First-principles data

According to r2SCAN meta-GGA, tetragonal Ti$_{2}$Mn$_{4}$AlSi (space group P4/mmm) has a cell volume per atom of 13.4 A^3/atom.